Calculated properties

Task: estimate the r²SCAN, with independent particles result for fcc cobalt metal.
Answer: k (film, λ = 193 nm) 1.54, film n at 193 nm 1.32 and film thickness required to reach an optical density of 3 at 193 nm 71 nm

Q: What does a thermal average over PBEsol's bands (fitted to HSE06's, with spin-orbit coupling) give for tetragonal LaCdAsO (space group #129) (carriers: holes)?
A: The hole conductivity effective mass (HSE06 bands) is 0.483 m₀.

Task: estimate the Boltzmann equation in r²SCAN result for monoclinic Cu2MgSiTeS3 (space group #8).
Answer: wave-like tunneling fraction of the lattice thermal conductivity at 300 K calculated with r2SCAN 3.08 %, max/min LTC anisotropy at 300 K (DFT-r2SCAN + BTE) 1.20, r2SCAN BTE phonon thermal conductivity κph in the direction of poorest heat conduction at 300 K 4.00 W/(m·K), average frequency-normalised phonon broadening at 300 K at the r2SCAN level 3.2 % and orientation-averaged phonon thermal conductivity at 300 K from r²SCAN Boltzmann transport calculations 4.53 W/(m·K)

Task: estimate the DFT-r2SCAN result for orthorhombic Ba5In6O14 (space group #36).
Answer: net spin moment 0.0 μ_B/atom

Task: estimate the DFT-r2SCAN result for rhombohedral trithorium tetranitride (Th3N4) (space group #166).
Answer: elastic shear modulus 52 GPa and elastic modulus 140 GPa

Task: estimate the DFT-r2SCAN result for YZnAsO (space group P4/nmm).
Answer: elastic shear modulus 39 GPa and elastic modulus 101 GPa

Q: What does r²SCAN+DMFT at 600 K with a fixed double counting, paramagnetic, with an assumed rate for phonons give for triclinic Fe7Al12 (space group #2)?
A: The DMFT resistivity at 600 K is 204 μΩ cm.

Task: estimate the r²SCAN+rVV10, with independent particles result for orthorhombic MnIrO4 (space group #65).
Answer: k (film, λ = 365 nm) 1.49 and film n at 365 nm 1.79

Task: estimate the PBE0 result for monoclinic lanthanum monosilicate.
Answer: optical dielectric constant 3.42, frequency of the lowest Γ-point optical mode 87 cm⁻¹ and maximum zone-center phonon frequency with LO-TO splitting 1043 cm⁻¹

Task: estimate the r²SCAN, with independent particles result for orthorhombic CoIr2 (space group #71).
Answer: k (film, λ = 193 nm) 2.00, film n at 193 nm 1.03 and film thickness required to reach an optical density of 3 at 193 nm 56 nm

Task: estimate the r²SCAN+rVV10 result for trigonal Pt5Ag7 (space group #164).
Answer: net spin moment 0.0 μ_B/atom

Task: estimate the DFT-r2SCAN result for orthorhombic Hf2ZrN4 (space group #63).
Answer: V/N 12 Å³ per atom

Q: What does r²SCAN, with independent particles give for rhombohedral In2BiTe (space group #166)?
A: The k (film, λ = 193 nm) is 1.76 and the film n at 193 nm is 1.13.

Q: What does r²SCAN+U give for trigonal Fe2Al4O9 (space group #165)?
A: The V/N is 9 Å³ per atom.

Q: What does AMSET without the carriers' screening of phonons (r²SCAN's bands fitted to HSE06's, with spin-orbit coupling) give for tetragonal AgCuIn10S16 (space group #115)?
A: The AMSET-calculated electron mobility μe at 600 K is 129 cm²/(V s), the peak n-type thermoelectric power factor S²σ at 600 K from AMSET is 3.8 μW/(cm K²), the Seebeck coefficient calculated with AMSET at 600 K and an electron concentration of 10¹⁹ cm⁻³ is -153 μV K⁻¹, the maximum n-type thermoelectric figure of merit at 600 K for an assumed κL is 0.19, the electron drift mobility along the second-best axis at T = 600 K from AMSET is 130 cm²/(V s) and the polar optical phonon scattering rate of electrons in the pure crystal at 600 K is 85.4 per ps.

Q: What does r²SCAN+U give for triclinic RbCu5V3O13 (space group #2)?
A: The theoretical band-gap energy is 1.8 eV.